Computed values

compound  space group  system  theory  least vertical distance from the electrons' band to the next, near its edge, in HSE06, up to 5 eV [eV]
rhombohedral InGeSe  R-3m, No. 166  carriers: electrons  HSE06  0.87
tetragonal Cu2BeSiTe4  I-42m, No. 121  -  HSE06  1.44
tetragonal CuZn2GaTe4  I-42m, No. 121  -  HSE06  0.60
Si-I  -  -  HSE06  0.16